Calculated properties

formula, case, theory, remark, result
"methylated amorphous SiO2 (a model of SiOCH), with 2.8 Si-CH3 and 1.4 OH per nm²", "H2 adsorbed on a full inhibitor layer of hexafluoroacetylacetone (enol) (bound by Hhfac + OH* → C5HO2F6* + H2O; 0.7 per nm²), 1.45 nm² cell", transition-state theory on rev-vdW-DF2//r2SCAN+rVV10, r2SCAN+rVV10 missed its lab check on layers' densities and losses; one patch of a glass that a learned potential made; the slab may have a lower form, log10 of the rate constant of molecular desorption in s⁻¹ (150 °C) 12.6; log10 of the rate constant of molecular desorption in s⁻¹ (250 °C) 12.5; log10 of the rate constant of molecular desorption in s⁻¹ (350 °C) 12.5; log10 of the rate constant of molecular desorption in s⁻¹ (450 °C) 12.4
bare Ru(0001), "tetrakis(ethylmethylamido)hafnium adsorbed on a full inhibitor layer of butylphosphonic acid (bound by BuPO3H2 → PC4H10O3* + ½ H2; 5.7 per nm²), 1.57 nm² cell", transition-state theory on r2SCAN+rVV10, not checked against measurements; the reference layer relaxed to a lower form; with estimated vibrations, log10 of the rate constant of molecular desorption in s⁻¹ (150 °C) 12.4